DD-PBE0 on HSE06 geometries run on AlN, complex of a Li-for-Al substitution and a Sc-for-Al substitution, charge -1, spin 1/2, about Cs symmetry, nucleus: Li with 4 N at 1.95 to 2.29 Å, part of the defect, 2.29 Å from the atom with the most spin finished: ⁷Li isotropic hyperfine coupling constant = -7.48 MHz, dipolar HFCC A_dip of ⁷Li (A∥ = A_iso + 2A_dip) = 2.60 MHz, e²qQ/h for ⁷Li = -0.39 MHz, atomic spin population (Voronoi partitioning) = 0.017 electrons
PBEsol on HSE06 geometries run on GaN, complex of an As-for-N substitution and a Li-for-Ga substitution, charge -1, spin 1/2, about C3v symmetry, nucleus: Li with 3 N at 1.96 Å, 1 As at 2.39 Å and 3 Ga at 2.64 Å, part of the defect, 2.39 Å from the atom with the most spin finished: ⁷Li isotropic hyperfine coupling constant = 0.89 MHz, dipolar HFCC A_dip of ⁷Li (A∥ = A_iso + 2A_dip) = 1.51 MHz, e²qQ/h for ⁷Li = -0.35 MHz, atomic spin population (Voronoi partitioning) = 0.039 electrons
r2SCAN on HSE06 geometries run on monoclinic HfO2 [P21/c], Ti on Hf's site next to interstitial Li, charge -1, spin 1, about C1 symmetry, nucleus: Li with 5 O at 1.88 to 2.14 Å, 1 Ti at 2.31 Å and 1 Hf at 2.67 Å, part of the defect, 2.31 Å from the atom with the most spin finished: ⁷Li isotropic hyperfine coupling constant = 7.41 MHz, dipolar HFCC A_dip of ⁷Li (A∥ = A_iso + 2A_dip) = 2.55 MHz, e²qQ/h for ⁷Li = -0.25 MHz, atomic spin population (Voronoi partitioning) = 0.045 electrons